First-principles data

## Ba2LaRuO6 in P-1, +2% uniaxial strain along [100]
HSE06@PBE results
calculated band gap: 2.16 eV

## Cu2SnS3 in Cm, Imm2 order
HSE03 results
calculated band gap: 0.32 eV

## monoclinic WMoGe₂Si₂ in Cm, -1.2% (010) biaxial strain
DFT (PBEsol) results
calculated band gap: 0.00 eV

## orthorhombic ordered PtGe₀.₅Si₀.₅ in Pmn2₁, +1.5% strain applied along the [010] axis
DFT-LDA results
calculated band gap: 0.00 eV